Calculated properties

ωB97M-V//ωB97X-D3(BJ) run on dissociative (e,2e) ionization of gas-phase SiCl2(SH) to SH⁺ and neutral SiCl2 (remark: not checked against measurements) finished: thermochemical threshold at 0 K = 12.26 eV
r2SCAN+rVV10 run on capacitor at V = 0 (film: wurtzite Al0.75Y0.25N (0001), both electrodes: TaN (111) with Ta termination), 8 cation planes thick, ordered alloy with zigzag chains of the rarer cation, rock-salt TaN strained to fit the film, abrupt single-domain model, planes counted from the interface that the polarization points away from (remark: not checked against measurements; the electrode is strained by up to 7.8%; an electrode reconstructed) finished: average cation Bader charge in cation layer 1 = 2.27 e, average cation Bader charge in cation layer 2 = 2.28 e, average cation Bader charge in cation layer 3 = 2.28 e, average cation Bader charge in cation layer 4 = 2.28 e, average cation Bader charge in cation layer 5 = 2.28 e, average cation Bader charge in cation layer 6 = 2.28 e
rev-vdW-DF2 run on Pt(CH3)* + O* -> Pt(CH2)* + OH* on Pt (111) (remark: this method puts whole depositions too far uphill) finished: ΔrE for separately adsorbed species = 0.06 eV
DFT (r2SCAN) run on amorphous oxide with a metal composition of In:Ga:Zn = 1:2:1, Ga atom (bonded to 4 O; 3.19 Å from the defect) at interstitial H (charge -1; as H on metal; nearest metals Zn at 1.6 Å, Ga at 1.8 Å, In at 3.1 Å, Ga at 3.2 Å and Ga at 3.2 Å) (remark: not checked against measurements; a learned potential made the glass; usually not the lowest form at this charge; without the cell's charged background, about 0.2 eV higher per unit of positive charge; with the core hole its sign may differ) finished: initial-state Ga 1s core-level shift (CLS) from the mean Ga binding energy in the defect-free film = 0.12 eV, initial-state Ga 1s core-level shift (CLS) from the same atom's binding energy in the pristine structure = 0.00 eV
ωB97M-V//r2SCAN+rVV10 run on RuCp2 adsorbed on fluorinated bixbyite Y2O3(111), with 3.1 bridging F per nm², coverage 0.52 per nm², intact (remark: not checked against measurements) finished: adsorption energy (negative if bound) = -1.21 eV
ωB97M-V/SMD//B3LYP-D4 run on TS3 (Y(OH)F(H2O)-OY(OH)2(H2O) + H3PO4, Y–O cleavage path, Y2O3 cluster model, aq.), 3 further explicit waters, etchant at 1 mol/L, a path on which the metal first binds the new group; at this point: H transfer finished: Wiberg bond index of the Y–O bond to the leaving group = 0.24, IAO charge on the central Y atom = 1.43 e, intrinsic atomic orbital (IAO) charge of the departing oxygen = -0.76 e
HSE06 on r2SCAN+rVV10 geometries run on Sr-doped tetragonal (P42/nmc) HfO2 with Sr on 6.25% of cation sites and compensating vacancies on 3.12% of O sites, stress-free, one quasi-random Hf30Sr2O62 cell (remark: the same calculation in r2SCAN+rVV10 missed its lab check; the tetragonal cell is distorted, and is tetragonal only on average) finished: ΔE vs. Pca2_1 = -18.3 meV per formula unit
DFT (r2SCAN) run on Σ53 (6-41)[11-2] symmetric tilt grain boundary in fcc Cu (remark: may depend on the cell's size) finished: shortest Cu–Cu interatomic distance = 2.36 Å
ωB97M-V//PBE0-D3(BJ) run on gas-phase reaction InMe2(StBu) → InMe2(SH) + Me2C=CH2 (remark: not checked against measurements) finished: HTS − H_reactants at 298 K, single step = 249.0 kJ mol⁻¹, single-step Gibbs free energy barrier at 298 K and 1 bar = 238 kJ mol⁻¹, single-step Gibbs free energy barrier at 500 K and 1 bar = 233 kJ mol⁻¹, single-step Gibbs free energy barrier at 700 K and 1 bar = 227 kJ mol⁻¹
optB88-vdW//rev-vdW-DF2 run on reaction 1/2 [Cu(iPr-amd)]2(g) + 3/2 [AlCl3]2(g) + 11/2 H2(g) → CuAl2(s) + AlH2(iPr-amd)(g) + 9 HCl(g), iPr-amd: N,N'-diisopropylacetamidinate (remark: this method missed its lab check, putting depositions too far uphill) finished: ΔE_elec of reaction = 10.00 eV, Gibbs free energy of reaction at 200 °C and 1 bar partial pressure of each gas = 7.84 eV, Gibbs free energy of reaction at 300 °C and 1 bar partial pressure of each gas = 7.40 eV, Gibbs free energy of reaction at 400 °C and 1 bar partial pressure of each gas = 6.97 eV
r2SCAN-D4//ωB97X-D3(BJ) run on gas-phase dissociation RhMe(CO)2 → RhMe(CO) + CO (remark: not checked against measurements) finished: bond dissociation energy at 0 K = 1.75 eV
r2SCAN ΔSCF on r2SCAN+rVV10 geometries run on β-Si3N4(0001) surface with 6.0 NH2 and 6.0 NH groups per nm², O atom (in C5H13O2Si; bonded to C and Si; one of 2 alike) of the adsorbed product of the step N-H* + Si(nPr)(OMe)3 → N-Si(nPr)(OMe)2* + MeOH, coverage 0.67 per nm² (remark: its lab check passed, but had no case like this; the product may have lower forms) finished: EB(O 1s) (adsorbate-free surface E_vac = 0, calibrated to one experimental line) = 536.37 eV
hybrid DFT (HSE06) run on YPb2 [Cmcm], r2SCAN structure, axes c < a < b finished: product of bulk resistivity and electron mean free path for current along a, with constant mean free path = 17.3 ×10⁻¹⁶ Ω m², ρλ along the b axis at constant λ = 19.3 ×10⁻¹⁶ Ω m², ρ₀λ product along c (constant mean free path approximation) = 11.4 ×10⁻¹⁶ Ω m², ρλ (constant λ, from direction-averaged σ) = 15.2 ×10⁻¹⁶ Ω m²
r2SCAN + T-matrix and Boltzmann transport run on diamond-cubic germanium [Fd-3m, cubic], sulfur at a substitutional site (S_Ge), neutral, 1e20 defects/cm³ (remark: this method missed its lab check; rough, as its electronic state depends on the k-points; sensitive to a small gap between the defect's levels) finished: LTC at 300 K with the defect modelled solely by its mass difference ΔM = 55.4 W/m·K, κL (300 K, defect IFC perturbation only) = 30.6 W/m·K
CCSD(T)//PBE0-D3(BJ) run on the gas-phase reaction PH2(NHtBu) → PH + tBuNH2 (remark: not checked against measurements; the products need a change of spin) finished: HTS − H_reactants at 298 K, single step = 226.3 kJ mol⁻¹
DLPNO-CCSD(T)/CBS//B3LYP-D4 plus ωB97M-V/SMD solvation with no outer waters run on aqueous speciation reaction [Ti(OH)4(H2O)2] + H4SiO4 = [Ti(H3SiO4)(OH)3(H2O)2] + H2O, ligand, in any protonation state: silicate (remark: not checked against measurements, and ωB97M-V/SMD's mean absolute error on binding constants is 8.1 log units) finished: log_10 K (25 °C) = 4.0
scalar-relativistic r2SCAN run on rhodium–cesium neutral-atom pair in isolation, lowest electronic state found, spin-unrestricted finished: net number of unpaired electrons at 0.35 Å = 0.00, net number of unpaired electrons at 0.4 Å = 0.00, net number of unpaired electrons at 0.45 Å = 0.00, net number of unpaired electrons at 0.5 Å = 0.00, net number of unpaired electrons at 0.6 Å = 2, net number of unpaired electrons at 0.8 Å = 2
r2SCAN+rVV10 run on bare In0.5Ga0.5As(110), surface As atom (bonded to 2 Ga and In; 0.2 Å below the surface's top heavy atom; one of 3 alike) (remark: the alloy is an ordered stand-in) finished: minimum As–Ga bond length = 2.43 Å, max. As-Ga bond distance = 2.47 Å, internuclear distance of the arsenic-indium bond = 2.60 Å
DFT (r2SCAN) run on substitutional Sn on the Ta site in amorphous Ta4N5, mean over sites (remark: a learned potential made the glass) finished: net Bader charge of Sn = 1.31 e, V_Bader(Sn) = 15.8 Å³, atomic magnetic moment of Sn = 0.0 Bohr magnetons, nearest-neighbor distance of Sn = 2.09 Å
HSE06 on r2SCAN+rVV10 geometries run on slab model of the monoclinic ZrO2 (101) surface (P21/c, free-standing, 3 cation layers), bare (remark: not checked against measurements; it may have no barrier to the lower form; only metastable; the k-mesh can miss a band edge) finished: E_vac − E_CBM(bulk) averaged over both faces = 3.08 eV
HSE06-D3(BJ)//r2SCAN+rVV10 run on CuCl2(001), reaction Cu(PMe3)2* + 2 Cl* → Cu vacancy + CuCl2(PMe3)2(g) at a top Cu atom (originally bonded to 4 Cl), 1.67 nm² cell (remark: not checked against measurements; a lower magnetic state may exist; a state may be metastable; a structure isn't fully relaxed; another spin state is close in energy; includes a change of distant moments; its electronic state is in doubt) finished: etch product desorption energy = 2.13 eV
DFT (r2SCAN) run on glassy InGaZnO4, Zn atom (bonded to 4 O; 2.59 Å from the defect) at interstitial H (charge -1; as a hydroxyl; nearest metals In at 2.6 Å, Zn at 2.6 Å, Ga at 2.7 Å, Ga at 2.8 Å and In at 3.0 Å) (remark: not checked against measurements; a learned potential made the glass; metals trap two of the electrons, and in HSE06 such forms are almost never as stable as charge +1; includes a lasting rearrangement of the glass; without the cell's charged background, about 0.2 eV higher per unit of positive charge; with the core hole its sign may differ) finished: initial-state Zn 1s core-level shift (CLS) from the mean Zn binding energy in the defect-free film = -0.48 eV, initial-state Zn 1s core-level shift (CLS) from the same atom's binding energy in the pristine structure = -0.19 eV
RPBE//rev-vdW-DF2 run on reaction MoI4(g) + 2 H2O(g) → Mo(s) + O2(g) + 4 HI(g) (remark: this method missed its lab check, putting depositions too far uphill) finished: ΔE_elec of reaction = 5.85 eV, Gibbs free energy of reaction at 200 °C and 1 bar partial pressure of each gas = 4.24 eV, Gibbs free energy of reaction at 300 °C and 1 bar partial pressure of each gas = 4.01 eV, Gibbs free energy of reaction at 400 °C and 1 bar partial pressure of each gas = 3.77 eV
PBEsol + Boltzmann transport run on fcc Ir(110) slab with a clean, flat surface, 125 Å² surface cell (remark: the same calculation in r2SCAN missed its lab check) finished: diffuse scattering fraction 1 - p (0 for specular scattering) = 0.488, Δρ·d per surface, thick-film limit, averaged over current directions = 3.39 μΩ cm nm, dρ/d(1/t) per surface in the thick-film limit, J ∥ [1-10] = 2.45 μΩ cm nm, dρ/d(1/t) per surface in the thick-film limit, J ∥ [001] = 4.34 μΩ cm nm, degree of diffuse electron scattering 1 - p without relaxation (0 when purely specular) = 0.460, fully diffuse value of one surface's contribution to (ρ − ρ0)d in a thick film = 6.94 μΩ cm nm
B2GP-PLYP-D3(BJ)//ωB97X-D3(BJ) run on gas-phase ion-pair formation e⁻ + Al(C5Me5)Me2 → Al(C5Me5)Me⁺ + CH3⁻ + e⁻ (remark: not checked against measurements) finished: thermochemical threshold at 0 K = 7.82 eV
RPBE run on fcc Cu (bottom) / fcc Ir (top) interface on (111) planes, the lowest in energy of 3 small samples, listed from the bottom up, matched at 13:12 surface cells, strained by up to 1.7%, each crystal's close-packed rows turned from the last one's by 16°, with about 25% of the atoms exchanged at random between the two interfacial planes (remark: the same calculation in r2SCAN missed its lab check; the mixing is imposed, and needn't be stable) finished: W_adh for Cu (bottom)/Ir (top), incl. unmixing energy = 2.40 J/m²
rev-vdW-DF2//r2SCAN+rVV10 run on bare Ru(0001), reaction RuO4 → RuO3* + O* at a full inhibitor layer of methanethiol (bound by MeSH → CH3S* + ½ H2; 6.3 per nm²), 1.57 nm² cell (remark: not checked against measurements; an unconfirmed saddle; other bonds change too; the inhibitors move aside, over an unknown barrier) finished: saddle-point energy relative to the isolated reactants = -2.16 eV, ΔE‡ shift of the TS level by the inhibitor (inhibited − uninhibited, best site on each) = 2.37 eV
scalar-relativistic MP2 run on krypton–zirconium neutral-atom pair in isolation, lowest electronic state found, classical scattering by the repulsive part of the potential, by centre-of-mass energy (remark: not checked against measurements) finished: diffusion cross-section Q⁽¹⁾ at E = 100 eV = 5.05 Å², diffusion cross-section Q⁽¹⁾ at E = 300 eV = 3.05 Å², diffusion cross-section Q⁽¹⁾ at E = 1000 eV = 1.58 Å², diffusion cross-section Q⁽¹⁾ at E = 3000 eV = 0.828 Å²
r2SCAN ΔSCF on HSE06 geometries run on Si(001)–Si2N2O interface, Si atom (bonded to 1 H at 1.43 Å, 1 O at 1.67 Å and 2 N at 1.71 to 1.75 Å; 3.4 Å into the amorphous Si2N2O from the interface) in a stack (remark: atoms' shifts narrowly missed their lab check; one small model of the interface; the frozen core made Si's shifts 12% too large in test molecules; includes this model's interface dipole) finished: Si 2p chemical shift from the average binding energy in the bulk-like region of the elemental Si = 2.51 eV
HSE06 ΔSCF on r2SCAN+rVV10 geometries run on Si(100)-(2×1) with one NH2 and one H coadsorbed on each dimer in a non-alternating arrangement along the row, C atom (in C9H24HfN3; bonded to 2 H, N and C; one of 3 alike) of the adsorbed product of the step N-H* + Hf(NEtMe)4 → N-Hf(NEtMe)3* + HNEtMe, coverage 0.85 per nm² (remark: not checked against measurements; the product may have lower forms) finished: shift in C 1s core binding energy relative to carbon attached to 2 H, N and another C in Hf(NMeEt)4 gas = -1.33 eV
DFT (r2SCAN) run on amorphous oxide with a metal composition of In:Ga:Zn = 5:1:6, O atom (bonded to 1 In and 3 Zn; 3.22 Å from the defect) at an O vacancy holding one H (charge +1; as H on metal; the missing O was bonded to 1 In, 1 Ga and 1 Zn; nearest metals Ga at 1.8 Å, In at 2.0 Å, Zn at 2.8 Å, In at 3.4 Å and Zn at 3.7 Å) (remark: such values missed their lab check; a learned potential made the glass) finished: oxygen-17 quadrupolar coupling C_Q = -2.65 MHz, η (EFG) = 0.88
LAK ΔSCF on r2SCAN geometries run on amorphous oxide with a metal composition of In:Ga:Zn = 3:1:2, In atom (with a share of the trapped electrons; neighbours O at 2.08, 2.11, 2.24 and 2.27 Å; nearest metal In at 2.81 Å; 5.21 Å from the defect) at interstitial H (charge -1; as a hydroxyl; nearest metals In at 2.6 Å, In at 2.6 Å, Ga at 2.7 Å, Zn at 2.8 Å and In at 3.1 Å) (remark: not checked against measurements; a learned potential made the glass; it may ionize in a larger cell; metals trap two of the electrons, and in HSE06 such forms are almost never as stable as charge +1; without the cell's charged background, about 0.2 eV higher per unit of positive charge) finished: In 3d XPS binding energy shift vs. the mean over In atoms in the defect-free film = -0.31 eV